DFT results

F6MgW in Fm-3m / PBEsol (remark: without LO-TO splitting) / ω_max(Γ): 685 cm⁻¹